* thallium zinc bromide (Tl2ZnBr4) (P4_2/nnm): r2SCAN+rVV10 calculated energy gap 2.7 eV
* Cr7Se9Cl3 (P1): DFT-r2SCAN heat of formation -0.9 eV per atom